First-principles data

With PBEsol, we obtain for MnNi5Fe2 [I4/mmm, no. 139] (-3% biaxial strain in the (001) plane, other dimensions held) a density of states within about 0.2 eV of the Fermi energy of 1.010 states/eV per atom, a spin polarization ratio near the Fermi energy of 0.59 %, a maximum local spin moment of 2.962 μ_B and an average in-plane normal stress (+ tensile, − compressive) of -14.93 GPa.
Calculations on TiOsFeAl [F-43m, no. 216] (+1.2% biaxial strain in the (001) plane) with r2SCAN yield a density of states within about 0.2 eV of the Fermi energy of 0.664 states/eV per atom, a ⟨vF⟩ of 2.522 10⁵ m/s, a spin polarization ratio near the Fermi energy of -87.14 %, a maximum local spin moment of 1.481 μ_B, an orbital moment of the most magnetic element of 0.091 μ_B and a strain energy of 3.485 meV per atom.
Calculations on Ca2TaPt4Si3 [P-4m2, no. 115] with r2SCAN yield a density of states within about 0.2 eV of the Fermi energy of 0.653 states/eV per atom.
Calculations on CoNiGe2Si2 [R3m, no. 160] (at 5 GPa) with PBEsol yield a density of states within about 0.2 eV of the Fermi energy of 0.200 states/eV per atom.
With SG4, we obtain for HfZr2S2Te4 [Cm, no. 8] (+1.2% biaxial strain in the (001) plane) a density of states within about 0.2 eV of the Fermi energy of 0.206 states/eV per atom.
Calculations on CoCu2Ti4 [R-3m, no. 166] with HSE06 yield a density of states within about 0.2 eV of the Fermi energy of 0.523 states/eV per atom.
With PBEsol, we obtain for Au4CuGa [Cmmm, no. 65] a density of states within about 0.2 eV of the Fermi energy of 0.326 states/eV per atom, a GH of 24.07 GPa, a Young's modulus (Voigt–Reuss–Hill average) of 68.74 GPa, a Poisson's ratio (Voigt–Reuss–Hill average) of 0.428, a longitudinal sound speed in the polycrystalline material of 3.438 km/s and a transverse acoustic velocity vT in polycrystalline form of 1.219 km/s.
Calculations on UCuBi2 [P4/nmm, no. 129] with r2SCAN (remark: not the ground state) yield a density of states within about 0.2 eV of the Fermi energy of 1.052 states/eV per atom, a spin polarization ratio near the Fermi energy of 74.18 % and a maximum local spin moment of 2.577 μ_B.
With LAK, we obtain for Sr2Ag4Si3 [I-4m2, no. 119] (remark: doubtful) a density of states within about 0.2 eV of the Fermi energy of 0.284 states/eV per atom.
With HSE06, we obtain for TiMo2Si3Ge3 [C2, no. 5] (+2.4% uniaxial strain along [010], other dimensions held) a density of states within about 0.2 eV of the Fermi energy of 0.160 states/eV per atom.
With LDA, we obtain for TaMo2S3Se3 [Cm, no. 8] (+1% biaxial strain in the (001) plane) a density of states within about 0.2 eV of the Fermi energy of 0.352 states/eV per atom.
Calculations on Co2Ni2Cu3 [Imm2, no. 44] (-1.5% uniaxial strain along [001]) with r2SCAN yield a density of states within about 0.2 eV of the Fermi energy of 0.725 states/eV per atom, a spin polarization ratio near the Fermi energy of -59.67 %, a maximum local spin moment of 2.002 μ_B, a strain energy of 1.987 meV per atom and an applied uniaxial stress (σ > 0 for tension) of -4.089 GPa.